HSE gives B2CS (I-42d) an E_form of -0.23 eV/atom. HSE predicts that Zr3Rh (No. 223) (remark: doubtful: it includes the strain energy of another functional's geometry) has an E_form of -0.36 eV/atom. LDA predicts that VCuZn2 (No. 123) (remark: not the ground state; doubtful: it includes the strain energy of another functional's geometry) has an E_form of 0.06 eV/atom. HSE gives Hf4Zr2GaBi2 (No. 38) an E_form of -0.46 eV/atom. r²SCAN predicts that Y3PdCd2 (No. 164) has an E_form of -0.55 eV/atom. LDA gives Ga4AlPN6 (No. 146) (remark: doubtful: it includes the strain energy of another functional's geometry) an E_form of -0.69 eV/atom. GGA-PBEsol gives TaWN (No. 129) an E_form of -0.85 eV/atom. HSE predicts that W5Al2C3 (No. 166) has an E_form of 0.11 eV/atom. PET-OMat-S (machine-learned potential) predicts that La9Co2Sn3 (P-3m1) has an E_form of -0.45 eV/atom. SevenNet-l3i5 (machine-learned potential) predicts that V5CuFe4 (P4/mmm) (remark: doubtful: it relaxed to a cell whose proportions differ from the given one's by over 8%) has an E_form of -0.12 eV/atom. GGA-PBEsol predicts that KAu3S2 (No. 166) has an E_form of -0.18 eV/atom. GGA-PBEsol predicts that Mg6SnO8 (No. 225) has an E_form of -2.56 eV/atom. LDA predicts that ZrSi5Ge6 (P3m1) (remark: doubtful: it includes the strain energy of another functional's geometry) has an E_form of 0.14 eV/atom. r2SCAN+SOC predicts that Ir2Pb (Pnma) has an E_form of 0.55 eV/atom. r2SCAN+D3(BJ) predicts that C14H24Pb2 (C2/m) has an E_form of 0.03 eV/atom. WC predicts that La4Y4SnGe3S2 (Amm2) (remark: doubtful: it includes the strain energy of another functional's geometry) has an E_form of -1.03 eV/atom.